Calculated properties

A Ga atom (bonded to 4 O at 1.81 to 1.94 Å) (the lower in coupling of 2 such) in amorphous InGaZnO4 of low density (4.75 g/cm³) (defect-free, quenched sample 1) was studied in LAK on r2SCAN geometries (remark: such values missed their lab check; a learned potential made the glass; the sign means little, as η is near 1), where its quadrupole coupling C_Q of ⁷¹Ga equals -21.6 MHz.